* F-terminated Si(111) with one F per top-layer Si atom, etch step (*Si)SiF3 + F(g) → *Si• + SiF4(g) (F• breaking the last Si-Si back bond; once the site has reacted with 2 F2), 1.15 nm² surface cell: rev-vdW-DF2//r2SCAN+rVV10 (remark: r2SCAN+rVV10 missed its lab check on barriers; an adsorbed atom starts beneath the surface; its electronic state is in doubt; no saddle was found; semilocal DFT tends to lower or remove radicals' barriers) effective activation energy E_a,eff (largest uphill climb from any state to a later one, desorption included) 0.29 eV
* adsorbed copper cluster of 2 atoms on clean GaAs(110), best structure from the search, no reaction with the substrate: HSE06+D3(BJ)//r2SCAN+rVV10 (remark: the same calculation in r2SCAN+rVV10 missed its lab check) −E_form per atom of the adsorbed cluster, relative to isolated adatoms (positive = stable) 0.61 eV, reaction energy for cluster(N) → cluster(N−1) + isolated adatom, all adsorbed 1.23 eV, E_b/n relative to isolated gas-phase atoms (positive = bound) 2.73 eV